[HSE (33% exact exchange) defect energies in mass action] lithium-doped CuI with a dopant concentration of 10^15 cm⁻³, grown at 150 °C and anion share 0.85 (remark: an upper limit): log10(compensating charge concentration [cm^-3]) = 12
[HSE06 defect energies in mass action] niobium-doped MoSe2 with a dopant concentration of 10^20.7 cm⁻³, grown at 1100 °C and anion share 0.72 (remark: an upper limit): log10(compensating charge concentration [cm^-3]) = 12
[HSE06 defect energies in mass action] aluminum-doped 4H-SiC with a doping concentration of 10^17.9 cm⁻³, annealed at 1250 °C after growth at 1400 °C, an anion share of 1 and a hydrogen pressure of 10^−3 bar (remark: hydrogen from H2 or its compound with the anion, whichever gives it the lower chemical potential; an upper limit): log10(compensating charge concentration [cm^-3]) = 12
[HSE06 defect energies in mass-action equilibrium] Cu2O, doped with 10^15 cm⁻³ Li, grown at 600 °C with anion share 1 (remark: an upper limit): log10(compensating charge concentration [cm^-3]) = 12